{"formula": "Si2 Ti1", "case": "thin (001)-oriented layer, t ≈ 7 Å, outermost Si atoms replaced with Sn", "xc": "PBE", "N(E) within ~0.2 eV of EF [states/eV per atom]": 0.581}
{"formula": "Ag2 Cd1 Li1", "case": "thin (110)-oriented layer, ≈9-Å-thick layer", "xc": "rev-vdW-DF2", "WF [eV]": 3.94}
{"formula": "ordered In0.2Ga0.8Sb", "sg": "Cm", "case": "Zn replacing Ga (site 2 of 4), substituted fraction x = 1/12", "xc": "PBEsol", "ΔE_sub [eV]": 0.32}
{"formula": "GeSc2Te4", "sg": "I-4m2", "case": "neutral Sc vacancy (site 1 of 2), 35-atom cell, from the pure elements", "xc": "PBE", "defect formation energy [eV]": 3.53}
{"formula": "InAlGa2As2Sb2", "sg": "Pm", "xc": "RPBE", "remark": "doubtful: it includes the strain energy of another functional's geometry", "alloy formation enthalpy from the Pm parent compounds InGa3As2Sb2 and InAl3As2Sb2 [meV per atom]": 0.621}
{"formula": "K", "sg": "Im-3m", "case": "(001) surface, 10.4 Å thick film", "xc": "LDA", "remark": "doubtful", "N(E) within ~0.2 eV of EF [states/eV per atom]": 0.829}
{"formula": "ordered Hf0.5Zr0.5S1.5Se0.5", "sg": "P3m1", "case": "P replacing Se, substituted fraction x = 1/4", "xc": "LDA", "remark": "doubtful: it includes the strain energy of another functional's geometry", "ΔE_sub [eV]": 2.01}
{"formula": "Mg1 O1", "case": "(001) surface, 8.5 Å thick film", "xc": "HSE06@PBE", "ionisation energy [eV]": 6.54, "observed": "Mg1 O1 (Fm-3m): ionisation energy = 6.7 eV (MIES)"}
{"formula": "C1 Si1", "sg": "P63/mmc", "case": "(10-10) surface, 12.4 Å thick film", "xc": "LDA (VWN)", "N(E) within ~0.2 eV of EF [states/eV per atom]": 0.355}
{"formula": "ordered W0.5Mo0.5B2", "sg": "R3m", "case": "S replacing B (site 2 of 4), substituted fraction x = 1/16", "xc": "PBEsol", "N(E) within ~0.4 eV of EF [states/eV per atom]": 0.256}
{"formula": "C1 Te2 Ti2", "sg": "I4/mmm", "case": "ultrathin sheet, layer count 3", "xc": "rev-vdW-DF2", "mean nearest-neighbor separation [angstrom]": 2.379, "thickness between the outermost atoms [angstrom]": 17.01, "average interlayer spacing [angstrom]": 6.541}
{"formula": "La1 O6 Sc2 Y1", "sg": "Cm", "xc": "LDA", "shortest interatomic distance d_min [angstrom]": 1.971}
{"formula": "Cr1 Ge1 Te3", "case": "neutral Te vacancy in a sheet, periodic cell with 30 atoms", "xc": "PBEsol", "remark": "doubtful", "E_vac − E_CBM [eV]": 4.98}
{"formula": "lithium niobate-type ZnGeO3", "case": "(11-20) surface, 10.2 Å thick film", "xc": "PBE", "ionisation energy [eV]": 6.99}
{"formula": "ordered NbAs0.5P0.5", "sg": "Imm2", "case": "(010) surface, 11.9 Å thick film", "xc": "r2SCAN+D3(BJ)-ATM", "E_surf [J/m^2]": 2.91}
{"formula": "Al2 N1 P1", "sg": "R3m", "case": "(11-20) surface, 5.2 Å thick film", "xc": "PBEsol", "theoretical smallest valence-to-conduction band gap at the same k-point [eV]": 0.779}